Simulation summary

Crystal; Symmetry; Functional; Computed lowest direct bandgap [eV]; Computed Eg (with SOC) [eV]
Ra2MnPaO6; I4/mmm, tetragonal; HSE06; 3.31; 3.04